DFT results

At the r2SCAN level, Ta3Nb3As3Sb2P [C2] shows a P–neighbour distance averaged over the 6 closest atoms of 2.620 Å and a Sb–neighbour distance averaged over the 6 closest atoms of 2.743 Å. At the r2SCAN level, monoclinic In2 P5 Sc3 [C2/m, #12] shows a P–neighbour distance averaged over the 6 closest atoms of 2.705 Å.